[HSE06-D3(BJ)//r2SCAN+rVV10] a-HfO2 (6.7 OH/nm²), reaction C6H6N* + H2O → aniline + OH* at a full inhibitor layer of aniline (bound by aniline + OH* → C6H6N* + H2O; 4.2 per nm²), 1.19 nm² cell (remark: r2SCAN+rVV10 missed its lab check on layers' densities and losses; one patch of a glass that a learned potential made): reaction energy (from the separated reactants to the adsorbed products) = -0.51 eV, reaction energy (from the separated reactants to the separated products) = 0.04 eV, desorption energy of the gaseous product = 0.55 eV